Crystal & Case & Functional & Remark & Result \\
\hline
bare W(110) & reaction SiH2(NEt2)2 → SiH(NEt2)2* + H* (SiH2(NEt2)2 = bis(diethylamino)silane) at a full inhibitor layer of butanethiol (bound by BuSH → C4H9* + S* + ½ H2; 2.7 per nm²), less one molecule per cell,, 1.48 nm² cell, gas at 10 Pa & transition-state theory on optB88-vdW//r2SCAN+rVV10 & not checked against measurements; an unconfirmed saddle; assumes that the H is carried off; with estimated vibrations & log10 of the net rate per site in s⁻¹, ignoring competing reactions (150 °C) 4.3; log10 of the net rate per site in s⁻¹, ignoring competing reactions (250 °C) 4.2; log10 of the net rate per site in s⁻¹, ignoring competing reactions (350 °C) 4.2 \\
amorphous Si3N4 with 4.3 NH2 and 4.3 NH per nm², carrying the product of N-H* + Ru(C6H6)(chd) → N-Ru(C6H6)(chd·H)* & reaction Ru(C6H6)(chd·H)* + H2 → RuH(C6H6)* + chd·H2, 1.16 nm² cell, gas at 10 Pa & transition-state theory on optB88-vdW//r2SCAN+rVV10 & not checked against measurements; a lower path may exist; a spin crossing wasn't calculated; its edge-sharing tetrahedra may be unusually reactive; one patch of a glass that a learned potential made; other bonds change too; the precursor's own reaction is doubtful; the product can fall back, so it assumes a further step that takes 1 s; the slab has a lower form; with estimated vibrations & log10 of the net rate per site in s⁻¹, ignoring competing reactions (150 °C) -6.1; log10 of the net rate per site in s⁻¹, ignoring competing reactions (250 °C) -7.0; log10 of the net rate per site in s⁻¹, ignoring competing reactions (350 °C) -6.7; log10 of the net rate per site in s⁻¹, ignoring competing reactions (450 °C) -4.8 \\